optB88-vdW//rev-vdW-DF2 gives the surface step Hf(NH2)I3* + H* → Hf(NH2)I2* + HI* on the Hf/N-terminated (100) face of HfN (remark: the same calculation in rev-vdW-DF2 missed its lab check; freeing the products takes more than this barrier; a reactant or product has no intact minimum) an activation energy Ea (reference: reactants adsorbed separately) of 2.79 eV.

harmonic transition-state theory on optB88-vdW//rev-vdW-DF2 gives Si3H8* + Br* → SiH3SiH2SiH2* + HBr* on the Si-terminated (10-11) surface of hexagonal MoSi2 (remark: the same calculation in rev-vdW-DF2 missed its lab check on barriers; the surface itself rearranges) a log₁₀(k1/s⁻¹), forward step, per site with θ = 1 for each adsorbed reactant, T = 200 °C of -6.4, a log₁₀(k1/s⁻¹), forward step, per site with θ = 1 for each adsorbed reactant, T = 300 °C of -3.1 and a log₁₀(k1/s⁻¹), forward step, per site with θ = 1 for each adsorbed reactant, T = 400 °C of -0.8.